Q: What does r2SCAN+rVV10 give for Sr and Sn co-doped wurtzite GaN (8.33% and 8.33% of cation sites, respectively) (fully relaxed Ga₄₀Sr₄Sn₄N₄₈ supercell, one special quasi-random structure) (remark: not checked against measurements)?
A: The k_t² is 1.8 %.

Task: estimate the DFT-PBEsol result for wurtzite GaN doped with 33.3% Lu on the cation sites ((0001) film, equibiaxial strain +2%, one SQS realization, cell contents Ga₃₂Lu₁₆N₄₈) (remark: not checked against measurements).
Answer: k_t² 17.7 %

Task: estimate the DFT-HSE06 result for wurtzite ZnO with Na on 16.7% of the cation sites and In on 16.7% of the cation sites (stress-free, one quasi-random Zn32Na8In8O48 cell) (remark: not checked against measurements).
Answer: k_t² 12.5 %

Task: estimate the DFT-r2SCAN result for Li and Ta co-doped wurtzite GaN (16.7% and 16.7% of cation sites, respectively) (fully relaxed Ga₃₂Li₈Ta₈N₄₈ supercell, one special quasi-random structure) (remark: not checked against measurements; functionals disagree widely).
Answer: k_t² 2.5 %